Calculations on a pair made of interstitial hydrogen and a tungsten-on-hafnium substitution (H$_{i}$–W$_{Hf}$) in m-HfO$_2$ with DFT-HSE06 (remark: shallow levels aren't counted) yield a highest stable charge of 3 e.

With DFT-HSE06, we obtain for C on O's site next to a vacancy of O in monoclinic ZrO2 [P21/c] (remark: C_O–v_O(+8) is lower with its parts further apart; the host may rearrange around C_O–v_O(+8); C_O–v_O(+8) may not be converged; shallow levels aren't counted) a highest stable charge of 8 e.

Calculations on a missing oxygen atom (v$_{O}$) in tetragonal GeO$_2$ with DFT-HSE06 (remark: shallow levels aren't counted) yield a highest stable charge of 2 e and a lowest stable charge of 0 e.

Calculations on a pair made of a phosphorus-on-carbon substitution and an oxygen-on-carbon substitution (P$_{C}$–O$_{C}$) in 4H-SiC with DFT-HSE06 (remark: shallow levels aren't counted) yield a highest stable charge of 3 e and a lowest stable charge of 1 e.